First-principles data

| Compound | Space group | System | Theory | Remark | Result |
|---|---|---|---|---|---|
| 1st TS of Si-O scission in SiO2 wet etching (etchant HF, water solvent, cluster model Si(OH)3-OSiH3) | - | 3 further explicit waters, etchant at 1 mol/L, associative path; at this point: Si-F forms and 2 H transfers | ωB97M-V/SMD//B3LYP-D4 | - | Wiberg index of the scissile Si–O bond to the leaving group 0.63; partial charge on the central Si from IAO population analysis 1.90 e; net atomic charge of the leaving O from IAO population analysis -1.04 e; Wiberg bond index of the forming Si–F bond 0.27 |
| gas-phase dissociation InMe(OH)2 → In(OH)2 + CH3 | - | - | PBE0-D3(BJ)//ωB97X-D3(BJ) | not checked against measurements | BDE at 0 K 2.54 eV |
| formation of [Al(C4H5NO4)(H2O)3]⁺ from [Al(H2O)6]³⁺ and C4H5NO4²⁻ in aqueous solution with release of 3 H2O | - | ligand, in any protonation state: iminodiacetate | DLPNO-CCSD(T)/CBS//B3LYP-D4 plus ωB97M-V/SMD solvation with no outer waters | the same calculation in ωB97M-V/SMD missed its lab check; the method's mean absolute error on like measurements is 9.5 log units | base-10 logarithm of the binding constant K at 25 °C 32.1 |
| boron substituted for one titanium atom lying 1.3 Å beneath the aluminum-terminated (110) surface of gamma TiAl | - | Miller indices refer to the four-atom cell | RPBE on rescaled rev-vdW-DF2 geometries | the same calculation in rev-vdW-DF2 missed its lab check on pure metals; metastable, as a structure with a displaced host atom lies lower | substitutional impurity formation energy (μ_B set by gaseous BH3 minus 3/2 H2, μ_Ti by bulk solid Ti) 1.12 eV; impurity segregation energy, E(this site) − E(same site type 4.2 Å deep) 0.18 eV |
| SiO2 on Si(110), model 2 | - | Si dangling bond (backed by three Si, a centre of the Pb family) near the interface, located in Si, interface 2 at a distance of 2.2 Å | HSE06 | one site in one model; this method failed its lab check | ε_vert(+1→0) − E_V(Si) 0.59 eV; lattice relaxation energy following the vertical +1 → 0 transition 0.36 eV; ε_vert(0→+1) − E_V(Si) -0.14 eV; lattice relaxation energy following the vertical 0 → +1 transition 0.36 eV; mass-weighted distortion ΔQ (+1/0) 3.1 amu^½ Å |
| coincidence interface of tetragonal WSi2(110) with N-terminated TiN(111) | - | 4:9 heterointerface supercell, azimuthal angle 0.2°, misfit strain of 1.2% and 0.4% accommodated in TiN | r²SCAN+rVV10 | not checked against measurements; an idealized interface; a lower structure may exist | work of separation on the WSi2 side of the interface, with the WSi2 interfacial layer left behind 5.06 J m-2 |
| Al-terminated RuAl(100) with one Ru atom 1.3 Å below the surface replaced by Pd | - | - | r²SCAN+rVV10 on rescaled rev-vdW-DF2 geometries | the same calculation in rev-vdW-DF2 missed its lab check on pure metals | reaction energy ΔE for host + Pd(s) → Pd-substituted host + Ru(s) -0.51 eV; impurity segregation energy, E(this site) − E(same site type 4.3 Å deep) 0.50 eV |
| H solute occupying an interstitial site at a Σ75 (3 -4 0)/(2 -11 10) asymmetric boundary in bcc Mo, θ = 52.2° | - | ML-potential energy ranking 107 of 210 (1 = lowest energy), solute loading 0.67 atoms per nm² | LAK + Landauer transport | the same calculation in r2SCAN missed its lab check on pure metals' clean boundaries | ΔRA relative to the clean boundary 0.016 fΩ m²; specific resistance 1.01 fΩ m²; mean reflection coefficient for electrons arriving from the (3 -4 0) grain 53.9 %; mean reflection coefficient for electrons arriving from the (2 -11 10) grain 53.2 %; specific Landauer conductance (per unit area) 0.5278 ×10¹⁵ S/m² |
| GaN | P63mc | Na substituting for Ga at a c-type threading screw dislocation (TSD), screw dislocation, b = [0001], line parallel to b, lowest-energy core configuration found, 1 defect per 10.4 Å of dislocation length | HSE06 on r²SCAN geometries | not checked against measurements | bulk defect level (-1/-2) above E_v 1.07 eV |
| am-In2O3 | - | O atom (neighbours In at 2.04 Å (which has 4 O), In at 2.09 Å (5 O), In at 2.14 Å (4 O)), pristine structure from quench run 3, 1 eV line broadening, absolute energy scale set by the measured peak of ZnO | r²SCAN with half a core hole | such values missed their lab check; a learned potential made the glass | X-ray absorption peak energy E_p (O K edge, 5th of 5 peaks) 544.6 eV |
| NH3(ads) → NH2(ads) + H(ads) on Ru(0001) at a CH2CHCHCH2 precoverage of 2.0 nm⁻² | - | cell cross-section 1.02 nm^2 | rev-vdW-DF2 | this method missed its lab check on clean surfaces' barriers; any barrier to entering the layer is left out | TS energy vs. gas-phase reactant 0.28 eV |
| gaseous CBrI⁻ | - | doublet, anion of: bromoiodomethylene | ωB97X-D3(BJ) | - | zero-point energy correction 0.065 eV |
| sinoite (Si2ON2) | - | Al at the Si position | DD-RSH-CAM | a lower state may be missing; this method missed its lab check on levels | no-phonon line energy for electron trapping by the defect in charge state 0 6.27 eV; relaxation energy for electron capture in charge state 0 1.28 eV; avg. phonon energy (e⁻ capture at q = 0) 97 meV; lower-bound estimate of the Huang–Rhys parameter S for electron trapping in charge state 0 13.2; classical energy barrier to non-radiative electron capture by the defect in charge state 0 4.90 eV; emission peak energy for radiative electron capture in charge state 0 5.00 eV |
| 2H-MoS2 | P63/mmc | Ba at the Mo position | r²SCAN+rVV10 | the spin is unsure | unpaired-spin count for q = +1 1; unpaired-spin count for q = -2 2; μ_Ba in the PAW sphere at defect charge state q = +1 0.01 μB; μ_Ba in the PAW sphere at defect charge state q = -2 0.05 μB |
| reaction Ir(EtCp)* → Ir(cyclo[C(CHCH3)CHCHCHCH])* + H* on Ir(211) | - | - | r²SCAN+rVV10//rev-vdW-DF2 | the same calculation in rev-vdW-DF2 missed its lab check | barrier height from the adsorbed reactant to the transition state 0.50 eV |
| OH-terminated SiO2(101) (α-cristobalite, single silanols, 4.9 OH nm⁻²) | - | etch step (*O)2SiF2 + H2(g) → (*O)SiHF2 + *OH (H2 breaking the Si-O back bond; once the site has reacted with 1 HF), supercell cross-section 1.63 nm² | transition-state theory on HSE06-D3(BJ)//r²SCAN+rVV10 with a ωB97M-V cluster correction | r2SCAN+rVV10 missed its lab check on barriers | log10 of the rate of passage through the TS in s⁻¹ per free site from the gas-phase reactant at 1 Torr and 25 °C -37.5; log10 of the rate of passage through the TS in s⁻¹ per free site from the gas-phase reactant at 1 Torr and 250 °C -20.1; log10 of the rate of passage through the TS in s⁻¹ per free site from the gas-phase reactant at 1 Torr and 600 °C -10.8 |